Computed values

La3Zn3Si2Ge (R32) by OFR2 → formation enthalpy -0.73 eV/atom
Mg3Cd2ZnSe6 (P-4m2, no. 115) by SCAN+rVV10 (remark: doubtful: it includes the strain energy of another functional's geometry) → formation enthalpy -1.05 eV/atom
Rh4AlGaSi4 (C2/m, no. 12) by r²SCAN → formation enthalpy -0.66 eV/atom
K4SeSO6 (P3m1, no. 156) by r²SCAN → formation enthalpy -1.73 eV/atom
In4Al2PSb5 (P3m1) by r²SCAN → formation enthalpy -0.21 eV/atom
CaLaPtCu (P3m1) by r2SCAN+SOC → formation enthalpy -0.62 eV/atom
Fr2MoOI5 (I4mm, no. 107) by PBEsol (remark: not the ground state) → formation enthalpy -1.21 eV/atom
AgGaTe2O8 (C2/m, no. 12) by HSE06 (remark: doubtful: it relaxed to a cell whose proportions differ from the given one's by over 8%) → formation enthalpy -0.84 eV/atom
RuAgCu2 (Pmm2, no. 25) by PET-OMAD-S (machine-learned potential) → formation enthalpy 0.36 eV/atom
TaNiCu2 (P4mm, no. 99) by r2SCAN+rVV10 → formation enthalpy 0.01 eV/atom
CdGeN2 (I-42d) by r²SCAN → formation enthalpy -0.10 eV/atom
GaAl2P2N (Imm2) by PET-OMat-S (machine-learned potential) → formation enthalpy -0.51 eV/atom